First-principles data

## SnV2O6 (P-31m)
DFT-r2SCAN results
bulk modulus B0: 225 GPa

## Mg4AgGa5 (P4/mmm, tetragonal)
DFT-r2SCAN results
bulk modulus B0: 60 GPa

## Y2Ir2Al (Immm, orthorhombic)
DFT-r2SCAN results
bulk modulus B0: 131 GPa

## Y2Zn3Sn3 (Pmmm)
DFT-r2SCAN results
bulk modulus B0: 67 GPa

## Sr3Au2Al7 (R-3m)
DFT-r2SCAN results
bulk modulus B0: 65 GPa

## Mo3Fe8Ir (P3m1, trigonal)
DFT-r2SCAN results
bulk modulus B0: 194 GPa

## ReCoB (Pnma, orthorhombic)
DFT-r2SCAN results
bulk modulus B0: 374 GPa

## Nb3V3Sb2 (Pmm2, orthorhombic)
DFT-r2SCAN results
bulk modulus B0: 179 GPa

## La5Ge2Sb2 (Cmce)
r²SCAN+rVV10 results
bulk modulus B0: 43 GPa

## MnRhO4 (P21/c, monoclinic)
r²SCAN+U results
bulk modulus B0: 236 GPa

## ThPtIn (P-62m)
DFT-r2SCAN results
bulk modulus B0: 123 GPa

## TiPd12Au3 (P4/mmm, tetragonal)
DFT-r2SCAN results
bulk modulus B0: 179 GPa

## CsCl-type SrCd
DFT-r2SCAN results
bulk modulus B0: 27 GPa

## La5Y3P8 (R-3m, rhombohedral)
r²SCAN+rVV10 results
bulk modulus B0: 82 GPa

## CaZnIn2 (Cmcm)
DFT-r2SCAN results
bulk modulus B0: 49 GPa

## ordered Mg0.2Cd0.8Se (I-4, tetragonal)
r²SCAN+rVV10 results
bulk modulus B0: 53 GPa

## ScPtIn (P-62m)
DFT-r2SCAN results
bulk modulus B0: 120 GPa

## Ca2NiIrZn (Imm2)
DFT-r2SCAN results
bulk modulus B0: 80 GPa

## MnGeTe4 (P2/m)
r²SCAN+rVV10 results
bulk modulus B0: 33 GPa

## ordered W0.875Mo0.125 (R-3m, rhombohedral)
DFT-r2SCAN results
bulk modulus B0: 314 GPa

## Sc7CI12 (R3, rhombohedral)
r²SCAN+rVV10 results
bulk modulus B0: 22 GPa

## MoCoNi2 (I-4m2, tetragonal)
DFT-r2SCAN results
bulk modulus B0: 235 GPa

## Ba3Te4O11 (P-1, triclinic)
DFT-r2SCAN results
bulk modulus B0: 33 GPa

## BaSrZnIn (F-43m, cubic)
DFT-r2SCAN results
bulk modulus B0: 26 GPa